DFT results

[HSE12] FeCo5Ni12 [Cmmm]: N(E) within ~0.4 eV of EF = 0.268 states/eV per atom, near-EF spin polarization = -21.66 %, maximum local spin moment = 3.423 Bohr magnetons
[LAK] Pb2Cd2SnSe5(010) surface [R-3m], 8.4 Å film: IP = 4.83 eV
[DFT (LDA)] PbSnSe2 [Cmmm] (remark: doubtful: it includes the strain energy of another functional's geometry): formation energy = -0.48 eV/atom
[DFT-HSE06] SiSn(001) surface [P4_322], 11.9 Å film, hydrogen-capped: computed lowest direct bandgap = 1.572 eV